Simulation summary

We ran DD-RSH-CAM on Al_i in rhombohedral bismuth selenide in R-3m and found that its d_min(Al–Se), q = +3 is 2.34 Å.